Crystal, Symmetry, Case, Functional, Remark, Energy of substitution [eV]
FrCrN2, Fd-3m, "Mo substituting for Cr, 1 in 8", optB88-vdW, doubtful: it includes the strain energy of another functional's geometry, -0.31
orthorhombic SiSe2, -, "Si-site Mg, substituted fraction x = 1/12", rVV10, doubtful, 0.40
Ga1 Mg3, "Pmmn, No. 59", "Ga-site Sn, substituted fraction x = 1/8", r2SCAN+D3(BJ)-ATM, -, 0.10
orthorhombic perovskite KNbO3, -, "K-site Cd, substituted fraction x = 1/6", r2SCAN+rVV10, -, 3.34